DFT results

With RS-DDH, we obtain for trigonal Na2ThP2 in P-3m1, trigonal (uniaxially strained by +4.5% along [0001]) a calculated minimum direct band gap of 2.246 eV.